Calculated properties

We ran r2SCAN meta-GGA on Ba2Bi2O5 (space group P21/c, No. 14) and found that its epitaxial strain on Ge(001) (best simple match) is 8.2 %.